Calculated properties

With HSE12s, we obtain for the (100) surface of Pt2CuIn [I4/mmm] (8.1 Å film) (remark: doubtful: it includes the strain energy of another functional's geometry) an E_surf of 1.59 J m-2.
Calculations on a (100)-oriented tetragonal ScNi2B2C surface [#139] (5.0 Å film) with r²SCAN yield an E_surf of 2.57 J m-2.
With PBEsol, we obtain for a (001)-oriented monoclinic Fe6PtNi2 surface [#12] (10.5 Å film) an E_surf of 2.76 J m-2.
With LDA, we obtain for a (001)-oriented cubic Ta4SiSe8 surface [#216] (5.2 Å film) (remark: doubtful: it includes the strain energy of another functional's geometry) an E_surf of 0.56 J m-2.
Calculations on a (100)-oriented tetragonal MgMnCu2S4 surface [#121] (13.3 Å film) with HSE06 (remark: doubtful: it includes the strain energy of another functional's geometry) yield an E_surf of 0.32 J m-2.
Calculations on a (11-20)-oriented rhombohedral MgZrO3 surface [#148] (5.3 Å film) with OFR2 (remark: doubtful: it includes the strain energy of another functional's geometry) yield an E_surf of 1.20 J m-2.
Calculations on a (100)-oriented tetragonal KAgSe surface [#129] (17.8 Å film) with r2SCAN+D3(BJ)-ATM yield an E_surf of 0.51 J m-2.
Calculations on a (110)-oriented tetragonal MoPtPdNi surface [#99] (3.8 Å film) with EAM (force field) yield an E_surf of 2.05 J m-2.
Calculations on a (11-20)-oriented rhombohedral InAl2BAs4 surface [#160] (7.9 Å film) with PET-OMAD-S (machine-learned potential) yield an E_surf of 0.46 J m-2.
Calculations on a (10-10)-oriented trigonal BaMg2FeH8 surface [#164] (11.7 Å film) with PBEsol yield an E_surf of 0.53 J m-2.
With r²SCAN, we obtain for a (0001)-oriented hexagonal Li2ZnSi surface [#194] (16.3 Å film) an E_surf of 0.41 J m-2.
With AM05, we obtain for a (110)-oriented tetragonal NiAu4Zn3 surface [#123] (6.6 Å film) (remark: doubtful: it includes the strain energy of another functional's geometry) an E_surf of 1.38 J m-2.
With r2SCAN+SOC, we obtain for the (11-20) surface of Sr2CuSi [R3m] (10.4 Å film) (remark: doubtful: it includes the strain energy of another functional's geometry) an E_surf of 0.71 J m-2.
With PBEsol, we obtain for a (100)-oriented triclinic SnHgS2 surface [#2] (3.7 Å film) an E_surf of 0.27 J m-2.
With BEEF-vdW, we obtain for a (100)-oriented monoclinic Sr3Cu2Ga7 surface [#12] (13.7 Å film) (remark: doubtful: it includes the strain energy of another functional's geometry) an E_surf of 0.67 J m-2.
Calculations on a (100)-oriented tetragonal Ni3Fe surface [#129] (3.7 Å film) with HSE06 (remark: doubtful: it includes the strain energy of another functional's geometry) yield an E_surf of 1.74 J m-2.
With WC, we obtain for a (010)-oriented orthorhombic ZrCoGe surface [#62] (7.8 Å film) (remark: doubtful: it includes the strain energy of another functional's geometry) an E_surf of 2.45 J m-2.
With HSE06, we obtain for the (100) surface of Ca2MgNi2 [Immm] (12.4 Å film) (remark: doubtful: it includes the strain energy of another functional's geometry) an E_surf of 0.89 J m-2.
With r²SCAN, we obtain for the (10-10) surface of FeCoSi [P-62m] (20.3 Å film) an E_surf of 2.57 J m-2.
With HSE06, we obtain for the (110) surface of YScAuAg [P4mm] (7.3 Å film) (remark: doubtful: it includes the strain energy of another functional's geometry) an E_surf of 1.13 J m-2.
With PBEsol, we obtain for a (11-20)-oriented trigonal K3Na3Bi2 surface [#156] (11.3 Å film) an E_surf of 0.29 J m-2.
Calculations on the (110) surface of MgAg2Zn [Fm-3m] (4.5 Å film) with HSE06 (remark: doubtful: it includes the strain energy of another functional's geometry) yield an E_surf of 0.83 J m-2.
Calculations on a (010)-oriented monoclinic Bi2InO4F surface [#12] (5.1 Å film) with PBEsol yield an E_surf of 1.14 J m-2.
With HISS, we obtain for a (001)-oriented orthorhombic GaS surface [#58] (10.9 Å film) (remark: doubtful: it includes the strain energy of another functional's geometry) an E_surf of 0.65 J m-2.
Calculations on a (101)-oriented tetragonal Zr4CoGa surface [#124] (8.3 Å film) with SG4 (remark: doubtful: it includes the strain energy of another functional's geometry) yield an E_surf of 1.92 J m-2.
With HSE06, we obtain for a (100)-oriented monoclinic Hf2Ni2Zn3 surface [#12] (4.1 Å film) (remark: doubtful: it includes the strain energy of another functional's geometry) an E_surf of 1.90 J m-2.
Calculations on a (100)-oriented tetragonal NbRu3 surface [#139] (3.8 Å film) with PBEsol yield an E_surf of 2.98 J m-2.
With CHGNet 0.3.0 (machine-learned potential), we obtain for a (100)-oriented tetragonal ZrIn3 surface [#139] (8.4 Å film) an E_surf of 0.46 J m-2.
Calculations on a (11-20)-oriented hexagonal BaCeN2 surface [#194] (9.1 Å film) with SG4 (remark: doubtful: it includes the strain energy of another functional's geometry) yield an E_surf of 0.84 J m-2.
With SevenNet-0+D3(BJ) (machine-learned potential), we obtain for a (010)-oriented orthorhombic Al2GaP2As surface [#44] (5.9 Å film) an E_surf of 1.00 J m-2.
Calculations on a (110)-oriented orthorhombic In2S3 surface [#44] (11.2 Å film) with PBEsol yield an E_surf of 0.43 J m-2.
Calculations on the (010) surface of La8Al2Ge [C2/m] (7.8 Å film) with MACE-MPA-0 (machine-learned potential) yield an E_surf of 0.74 J m-2.